Calculated properties

Crystal  Symmetry  Case  Theory  Remark  Result
the gas-phase silylation ZrCl4 + SiHCl3 → Zr(SiCl3)Cl3 + HCl  -  -  PW6B95-D3(BJ)//ωB97X-D3(BJ)  not checked against measurements  molar reaction enthalpy Δ_rH at T = 298 K 180.6 kJ mol⁻¹
loss of one H atom from adsorbed CHOH to the surface, forming COH* and H*, on Al-terminated Al₃Ta(110)  -  -  harmonic transition-state theory on r2SCAN+rVV10//rev-vdW-DF2  the same calculation in rev-vdW-DF2 missed its lab check on barriers  base-10 logarithm of the forward reaction rate constant in s⁻¹ at 200 °C 2.5; base-10 logarithm of the forward reaction rate constant in s⁻¹ at 300 °C 4.5; base-10 logarithm of the forward reaction rate constant in s⁻¹ at 400 °C 6.0; log10 of the reverse reaction rate per site in s⁻¹ at unit coverages and 300 °C 10.1
HfO₂, tetragonal, S.G. P42/nmc, cation sites 3.12% In and 3.12% Ta  -  stress-free, Hf₃₀InTaO₆₄ SQS supercell, one configuration  HSE06 on r2SCAN+rVV10 geometries  the same calculation in r2SCAN+rVV10 missed its lab check  ΔE relative to the polar Pca2_1 phase 72.4 meV per formula unit
gas-phase oxidative addition Rh(C2H4)Cp + CH3CH2I → Rh(C2H4)(C2H5)CpI  -  -  PBE0-D3(BJ)//ωB97X-D3(BJ)  the same calculation in ωB97M-V missed its lab check on activation energies; backside and radical paths weren't searched  ΔH‡(298 K) relative to separated reactants on the singlet surface -0.4 kJ mol⁻¹
one H2 molecule on free-standing pristine graphene  -  -  r2SCAN+rVV10  r2SCAN+rVV10 missed its lab check on the few such cases measured  ΔE_ads in the physisorption well (negative when bound) -0.047 eV
a-Al₂O₃ (7.2 OH/nm²)  -  reaction O-H* + MoOCl4 → O-MoOCl3* + HCl, 1.11 nm² supercell, gas pressure 10 Pa  transition-state theory on r2SCAN+rVV10  not checked against measurements; one patch of a glass that a learned potential made; other bonds change too; the slab has a lower form  Arrhenius activation energy for desorption of the gaseous product at 250 °C 0.44 eV; log10 A (s⁻¹) for desorption of the gaseous product at 250 °C 14.5; base-10 logarithm of the product desorption rate constant in s⁻¹ at 250 °C 10.2
Ti  P63/mmc  in shear on (0001) along [1-100], other stresses relaxed  DFT-PBEsol  not checked against measurements; in r2SCAN the structure is unstable, or nearly so, even before it's strained; sensitive to the electronic smearing; earlier instabilities weren't tested  engineering shear strain at peak shear stress 17.5 %
monoclinic (P21/c) HfO2 with Sr on 3.12% of the cation sites and compensating vacancies on 1.56% of the O sites  -  clamped to the polar phase's (001) plane at 0% biaxial strain, in its own lowest orientation, one quasi-random Hf31SrO63 cell  DFT-r2SCAN  not checked against measurements  film energy relative to the polar orthorhombic phase (Pca2_1) film -39.9 meV per formula unit